Calculated properties

## ZnGeS3O12 (#161)
DFT-r2SCAN results
bulk modulus: 74 GPa

## NbNiAl intermetallic (#74)
DFT-r2SCAN results
bulk modulus: 188 GPa